DFT results

According to HISS, a doubly H-occupied O vacancy in amorphous indium gallium zinc oxide (In:Ga:Zn = 2:3:1) (mean over sites, EF = E_CBM, vs. ½O2 and ½H2) (remark: a learned potential made the glass; not checked against measurements) has a formation energy (charge +2) of 3.95 eV and a formation energy (charge 0) of 4.17 eV.

According to transition-state theory on r2SCAN+rVV10, tetrakis(tert-butoxo)hafnium adsorbed on a-TiO2 slab with 4.1 surface OH per nm² (in-plane cell area 1.46 nm², pressure of the gas 10 Pa) (remark: not checked against measurements; crowded by its periodic images; one patch of a glass that a learned potential made) has a log10 of the equilibrium fractional coverage by the intact molecule, ignoring reactions (250 °C) of 0.0.

At the HSE06 on r2SCAN geometries level, an In atom (neighbours O at 2.03, 2.04, 2.11 and 2.12 Å; nearest metal Ga at 3.39 Å; 3.14 Å from the defect) at interstitial H (charge 0; as H on metal; nearest metals Zn at 1.8 Å, Zn at 1.8 Å, In at 2.7 Å, Ga at 2.9 Å and In at 3.1 Å) in amorphous InGaZnO4 of low density (4.75 g/cm³) (remark: a learned potential made the glass; the structure isn't a minimum in HSE06; this form is never the stable one in HSE06) shows a net s spin on the atom (in its PAW sphere) of -0.002 electrons, a net p spin on the atom (in its PAW sphere) of -0.003 electrons and a net d spin on the atom (in its PAW sphere) of 0.001 electrons.

According to r2SCAN meta-GGA, wurtzite ZnO doped with La (12.5% of cation sites), charge-compensated by cation vacancies (6.25% of cation sites) (zero stress, one Zn39La6O48 special quasirandom structure (SQS), single-domain) (remark: not checked against measurements) has a piezoelectric constant e33 of 1.30 C/m², a piezoelectric constant e31 of -0.47 C/m², a piezoelectric constant e15 of -0.55 C/m² and a piezoelectric constant e31,f of a clamped film of -1.16 C/m².

At the rev-vdW-DF2 level, the band of the Hf-O stretch of OH bonded to Hf (mixed with the motion of the slab's own bonds; one mode per cell) at the reacting site before the step O-H* + ZnEt2 → O-ZnEt* + C2H6 on hydroxyl-terminated monoclinic HfO2(-111) with 2.3 terminal and 2.3 bridged OH per nm² (1.3 nm² supercell) shows a mean length of the stretching bonds of 2.050 Å.

According to PBE0-D3(BJ)/SMD//B3LYP-D4, the aqueous cleavage of the Si-Si bond of Si(OSiH3)(SiH3)(OH)-SiH3 (a cluster model of silicon with oxygen) by F⁻ (3 extra explicit H2O, [etchant] = 1 M, associative pathway) (remark: this method missed its lab check) has a Gibbs energy of the reactant complex relative to the separated reactants (25 °C) of 16.4 kJ/mol, a Gibbs energy of the first transition state relative to the separated reactants (Si-F forms, 25 °C) of 52.3 kJ/mol, a Gibbs energy of the intermediate relative to the separated reactants (adduct, 25 °C) of 31.6 kJ/mol, a Gibbs energy of the second transition state relative to the separated reactants (Si-Si breaks and H transfer, 25 °C) of 49.7 kJ/mol and a Gibbs energy of the product complex relative to the separated reactants (25 °C) of -65.2 kJ/mol.

According to ωB97M-V/SMD//B3LYP-D4, the transition state in the aqueous cleavage of the Al-O bond of Al(OH)2(H2O)-OAl(OH)2(H2O) (a cluster model of Al2O3) by acid hydrolysis with H3O⁺ (3 further explicit waters, etchant at 1 mol/L, hydrolysis; at this point: Al-O breaks) has a Al-O Wiberg bond order (bond to the leaving group) of 0.11, an intrinsic atomic orbital charge on the central Al of 1.52 e and an intrinsic atomic orbital charge on the leaving O of -0.89 e.

At the rev-vdW-DF2//r2SCAN+rVV10 level, the reaction H* + H* → H2(g) (recombinative desorption) at neighbouring atoms of two dimers in one row (Ge-H and Sn-H) on otherwise clean Ge(001)-(2×1) surface (surface cell area 2.56 nm²) (remark: r2SCAN+rVV10 missed its lab check on barriers) shows an activation barrier of 1.02 eV and a reverse barrier (from the adsorbed products) of 0.70 eV.

At the optB88-vdW//rev-vdW-DF2 level, CH2CHC* → CHCHC* + H* on the Al-terminated θ-CuAl2(001) surface (remark: the same calculation in rev-vdW-DF2 missed its lab check) shows an activation barrier from the adsorbed reactant of 1.43 eV.

At the ωB97M-V/SMD//B3LYP-D4 level, the second transition state in the aqueous cleavage of the Si-O bond of Si(OH)3-OGa(OH)2(H2O) (a cluster model of a silicate of Ga) by water (helped by H3PO4) (3 further explicit waters, etchant at 1 mol/L, associative path; at this point: 2 H transfers) shows a Si-O Wiberg bond order (bond to the leaving group) of 0.65, an intrinsic atomic orbital charge on the central Si of 1.89 e and an intrinsic atomic orbital charge on the leaving O of -0.91 e.

According to ωB97M-V//ωB97X-D3(BJ), C2H3⁻ formation by electron attachment to gas-phase CH2CHO with loss of a neutral oxygen atom (parent molecule: vinoxy radical) (remark: not checked against measurements) has a thermochemical threshold energy at 0 K of 4.81 eV.

According to ωB97M-V/SMD//B3LYP-D4, Si-Si bond cleavage in SiH2(OH)-SiF3 (a cluster model of silicon) by HF2⁻ in aqueous solution (3 extra explicit H2O, [etchant] = 1 M, associative pathway) (remark: this method missed its lab check) has a Gibbs energy of the reactant complex relative to the separated reactants (25 °C) of 3.2 kJ/mol, a Gibbs energy of the first transition state relative to the separated reactants (Si-F forms, 25 °C) of 22.1 kJ/mol, a Gibbs energy of the first intermediate relative to the separated reactants (adduct, 25 °C) of -0.9 kJ/mol, a Gibbs energy of the second transition state relative to the separated reactants (Si-Si breaks, 25 °C) of 6.5 kJ/mol, a Gibbs energy of the second intermediate relative to the separated reactants (with the bond broken and a new group on the center, 25 °C) of -6.6 kJ/mol and a Gibbs energy of the third transition state relative to the separated reactants (Si-F forms and H transfer, 25 °C) of 7.4 kJ/mol.